Calculated properties

americium oxybromide (AmOBr), atomically thin sheet / HSE06 / ionization potential: 6.9 eV
Sn₄SSeTe₂ in C2/m, No. 12 / SevenNet-0 (machine-learned potential) / lowest optical phonon at the zone centre (negative if imaginary): -64.92 cm⁻¹